1L WSi2N4/MoSi2(110)
functional: r2SCAN+rVV10 with HSE06 band edges
remark: this method failed a lab check: a barrier's change between two contacts, against spectra
electron barrier: 0.813 eV
hole barrier: 1.88 eV